First-principles data

NaYSi2O4(OH)4 in P1
functional: HSE06 hybrid DFT
calculated least direct gap: 7.12 eV
density: 3.27 g/cm³

KCuFeSe2 in P21/c, #14
functional: r2SCAN meta-GGA
density: 4.80 g/cm³
energy above competing phases: 30 meV/atom
cohesive energy: 3.61 eV/atom

Ni2ZnGe in Fm-3m, #225
functional: r2SCAN meta-GGA
formation energy: -0.2 eV/atom

Ru2CuBe3 in P-3m1
functional: r2SCAN meta-GGA
formation energy: -0.2 eV/atom

Ca3AgOsO6 in R-3c, #167
functional: r2SCAN meta-GGA
magnetisation μ0M in r2SCAN: 0.00 T

TlAuS2 in C2/c, #15
functional: r2SCAN+rVV10
formation energy: -0.2 eV/atom

Co5Pt11Sn2 in Cmmm, #65
functional: DFT (PBE)
volume: 15 Å³/atom

Y4BiO4Br in Imma, #74
functional: r2SCAN meta-GGA
formation energy: -3.1 eV/atom